amorphous-phase InGaZnO4, O atom (bonded to 1 In, 2 Ga and 1 Zn; 3.41 Å from the defect) at interstitial H (charge -1; as a hydroxyl; nearest metals Zn at 2.5 Å, Zn at 2.5 Å, Ga at 2.7 Å, In at 2.9 Å and Ga at 3.0 Å) by LAK on r2SCAN geometries (remark: such values missed their lab check; a learned potential made the glass; it may ionize in a larger cell; metals trap two of the electrons, and in HSE06 such forms are almost never as stable as charge +1) -> NQCC C_Q for ¹⁷O -3.00 MHz
AlMe2Cl adsorbed on α-quartz SiO2(0001) with 9.7 F per nm², coverage 0.70 per nm², intact by r2SCAN+rVV10 (remark: at best metastable, as a reacted form is lower in r2SCAN+rVV10) -> closest bonding distance of adsorbate Al to surface F 2.11 Å, largest Al-Cl bond length change upon adsorption 0.031 Å
M-phase (P21/c) ZrO2 (001) film with 6 layers of metal ions and vacuum on both sides, in-plane lattice relaxed, with areas as cut, bare by r2SCAN+rVV10 (remark: this method missed its lab check; the film left that phase as it relaxed, and what it became depends on the search) -> (d_1,2 − d_bulk)/d_bulk for cation planes numbered from the surface (mean over both sides of the slab) -6.3 %, (d_2,3 − d_bulk)/d_bulk for cation planes numbered from the surface (mean over both sides of the slab) 9.8 %, (d_3,4 − d_bulk)/d_bulk for cation planes numbered from the surface (mean over both sides of the slab) -6.9 %
AlN (aluminum nitride), Cd_{Al}, charge -1 by r2SCAN meta-GGA -> off-center displacement of Cd 0.04 Å
reaction Ti(CH3NCH2)* → Ti* + CH3NCH2* on Si-terminated C54-TiSi2(111) by harmonic transition-state theory on r2SCAN+rVV10//rev-vdW-DF2 (remark: the same calculation in rev-vdW-DF2 missed its lab check on barriers; the saddle has no imaginary mode on a rigid slab; an earlier saddle may be higher) -> log₁₀ of the forward rate constant k_f (s⁻¹) at 200 °C 1.9, log₁₀ of the forward rate constant k_f (s⁻¹) at 300 °C 3.6, log₁₀ of the forward rate constant k_f (s⁻¹) at 400 °C 4.9, log10 of the reverse rate constant in s⁻¹ at 300 °C, per site at unit coverages 4.5
the reaction MoH2Cp2(g) + 5/6 (CH3)3CNH2(g) → Mo(s) + 7/3 cyclo[CH2CH2CH2CHCH](g) + 5/6 CH3CN(g) by rev-vdW-DF2 (remark: this method missed its lab check, putting depositions too far uphill) -> electronic reaction energy ΔE_r 0.10 eV, Gibbs free energy of reaction at 200 °C and 1 bar partial pressure of each gas -0.95 eV, Gibbs free energy of reaction at 300 °C and 1 bar partial pressure of each gas -1.18 eV, Gibbs free energy of reaction at 400 °C and 1 bar partial pressure of each gas -1.41 eV
first intermediate in the aqueous cleavage of the In-O bond of In(OH)2(H2O)-OIn(OH)2(H2O) (a cluster model of In2O3) by oxalic acid, 3 further explicit waters, etchant at 1 mol/L, a path on which the metal first binds the new group; at this point: with the bond whole and a new group other than water on the metal by B3LYP-D4/C-PCM -> In(central)–O(leaving) bond length 2.191 Å
HfCl4/m-HfO2(-111) (clean surface), coverage 0.76 per nm², intact by RPBE-D3//r2SCAN+rVV10 (remark: not checked against measurements; partly dissociated, with a bond stretched by over 18%) -> binding energy to the surface (negative if bound) -2.49 eV
amorphous In-Zn oxide (In:Zn = 1:2), Zn atom (bonded to 5 O; 3.62 Å from the defect) at interstitial H (charge -1; as H on metal; nearest metals In at 1.9 Å, In at 1.9 Å, In at 3.1 Å, Zn at 3.1 Å and Zn at 3.2 Å) by r2SCAN meta-GGA (remark: such values missed their lab check; a learned potential made the glass; usually not the lowest form at this charge) -> C_Q (e²qQ/h) of ⁶⁷Zn 12.2 MHz, asymmetry parameter η of the electric field gradient tensor 0.23
gaseous Co(CO)(NO)(CNMe), name: carbonyl(methyl isocyanide)(nitrosyl)cobalt by binary-encounter-Bethe (BEB) theory on Hartree-Fock orbitals with an ωB97M-V threshold (remark: not checked against measurements; its ionization threshold is unsure; Hartree-Fock's electronic state may differ from DFT's; spin-contaminated) -> Maxwellian electron-impact ionization rate coefficient at T_e = 2 eV 5.1e-16 m³/s, Maxwellian electron-impact ionization rate coefficient at T_e = 3 eV 2.7e-15 m³/s, Maxwellian electron-impact ionization rate coefficient at T_e = 5 eV 1.5e-14 m³/s, Maxwellian electron-impact ionization rate coefficient at T_e = 10 eV 7.7e-14 m³/s
beta-Ga2O3 (C2/m), Te on O's site, charge 0, on the O site with 3 Ga at 1.84 to 1.94 Å by r2SCAN meta-GGA (remark: such values missed their lab check, which had only other elements) -> initial-state chemical shift of the gallium 2p binding energy for one atom 2.4 Å from the centre of the defect, referenced to the perfect lattice 0.57 eV, initial-state Ga 2p core-level shift (CLS) in binding energy vs. pristine bulk, mean over 2 atoms 2.5 Å from the defect centre 0.26 eV, initial-state Ga 2p core-level shift (CLS) in binding energy vs. pristine bulk, mean over 2 atoms 2.9 Å from the defect centre 0.04 eV, initial-state chemical shift of the gallium 2p binding energy for one atom 3.2 Å from the centre of the defect, referenced to the perfect lattice 0.17 eV
Si-for-Mo substitution at the (112)[1-10] symmetric tilt grain boundary in MoSi2 with the C11b structure, most stable site, one antisite atom per 0.82 nm² by r2SCAN meta-GGA -> shortest Si-Si bond length at the antisite atom 2.42 Å, nearest-neighbour Si-Mo distance of the antisite atom 2.42 Å, AIM charge of the Si antisite 0.04 e, volume of the Voronoi polyhedron around the Si antisite atom 15.5 Å^3
two-atom system of uncharged W and Re in free space, lowest electronic state found by scalar-relativistic r2SCAN -> ε_HOMO(R = 0.45 Å) -3.37 eV, ε_HOMO(R = 0.5 Å) -3.61 eV, ε_HOMO(R = 0.6 Å) -3.14 eV, ε_HOMO(R = 0.7 Å) -3.10 eV, ε_HOMO(R = 0.8 Å) -3.66 eV, ε_HOMO(R = 0.9 Å) -3.76 eV
interstitial H in amorphous In-Ga-Zn-O with an In:Ga:Zn atomic ratio of 3:1:1, charge +1, as a hydroxyl whose O is bonded to In at 2.28 Å, In at 2.30 Å, In at 2.31 Å, with the next O 2.17 Å from H by r2SCAN meta-GGA (remark: a learned potential made the glass; this method's wavenumbers just missed their lab check) -> calculated harmonic O-H stretch frequency 3532 1/cm, d(O–H) 0.977 Å, QTAIM charge of H 0.58 e
tetragonal P42/nmc Hf0.75Zr0.25O2 with Al substituting 12.5% of the cation sites and charge-compensating vacancies on 3.12% of the O sites, stress-free, one quasi-random Hf21Zr7Al4O62 cell by r2SCAN+rVV10 (remark: not checked against measurements; the tetragonal cell is distorted, and is tetragonal only on average) -> polycrystalline bulk modulus in the Hill approximation 184 GPa, Hill average of the shear modulus, μ_H 63 GPa
antipolar orthorhombic (Pbca) Hf0.5Zr0.5O2 with La on 6.25% of the cation sites and compensating vacancies on 1.56% of the O sites, clamped to the polar phase's (001) plane at +1% biaxial strain, in its own lowest orientation, one quasi-random Hf15Zr15La2O63 cell by DFT-LDA (remark: not checked against measurements) -> shortest lattice parameter of the pseudocubic cell 4.964 Å, intermediate pseudocubic lattice constant 5.072 Å, longest pseudocubic lattice parameter 5.277 Å